Formula  Symmetry  Case  Functional  Result
wurtzite-derived Mg2SbN3  -  -  AMSET without the carriers' screening of phonons (r²SCAN's bands fitted to HSE06's, with spin-orbit coupling)  ratio of POP to total scattering rate for holes in the pristine crystal at T = 600 K 76 %; p-type power factor anisotropy at 600 K (AMSET, best-axis peak over worst-axis value at the same doping) 4.3; AMSET best-axis power factor S²σ at optimal hole doping at 600 K 7.4 μW/(cm K²); σ (p = 10¹⁹ cm⁻³, 600 K, AMSET) 8 S/cm; hole mobility at p = 10¹⁹ cm⁻³ and 600 K (AMSET) 5 cm² V⁻¹ s⁻¹
ordered Mg0.5Cd0.5SiAs2  I-4, No. 82  -  AMSET without the carriers' screening of phonons (r²SCAN's bands fitted to HSE06's, with spin-orbit coupling)  ratio of POP to total scattering rate for holes in the pristine crystal at T = 600 K 92 %; p-type power factor anisotropy at 600 K (AMSET, best-axis peak over worst-axis value at the same doping) 1.1; AMSET best-axis power factor S²σ at optimal hole doping at 600 K 24.5 μW/(cm K²); σ (p = 10¹⁹ cm⁻³, 600 K, AMSET) 59 S/cm; hole mobility at p = 10¹⁹ cm⁻³ and 600 K (AMSET) 37 cm² V⁻¹ s⁻¹
Cd3BeTe4  P-43m, No. 215  -  AMSET without the carriers' screening of phonons (r²SCAN's bands fitted to HSE06's, with spin-orbit coupling)  ratio of POP to total scattering rate for holes in the pristine crystal at T = 600 K 94 %; p-type power factor anisotropy at 600 K (AMSET, best-axis peak over worst-axis value at the same doping) 1.0; AMSET best-axis power factor S²σ at optimal hole doping at 600 K 12.4 μW/(cm K²); σ (p = 10¹⁹ cm⁻³, 600 K, AMSET) 27 S/cm; hole mobility at p = 10¹⁹ cm⁻³ and 600 K (AMSET) 17 cm² V⁻¹ s⁻¹
In2TeSe  P-6m2  -  AMSET without the carriers' screening of phonons (r²SCAN's bands fitted to HSE06's, with spin-orbit coupling)  ratio of POP to total scattering rate for holes in the pristine crystal at T = 600 K 90 %; p-type power factor anisotropy at 600 K (AMSET, best-axis peak over worst-axis value at the same doping) 3.6; AMSET best-axis power factor S²σ at optimal hole doping at 600 K 12.8 μW/(cm K²); σ (p = 10¹⁹ cm⁻³, 600 K, AMSET) 67 S/cm; hole mobility at p = 10¹⁹ cm⁻³ and 600 K (AMSET) 42 cm² V⁻¹ s⁻¹
PbSb2Te4  R-3m, No. 166  temperature: 600, bands: hse06, carriers: holes, doping: 19  AMSET without the carriers' screening of phonons (r²SCAN's bands fitted to HSE06's, without spin-orbit coupling)  ratio of POP to total scattering rate for holes in the pristine crystal at T = 600 K 88 %; intrinsic hole–polar-phonon scattering rate at 600 K 67.1 per ps; Seebeck coefficient calculated with AMSET at 600 K and a hole concentration of 10¹⁹ cm⁻³ 253 uV/K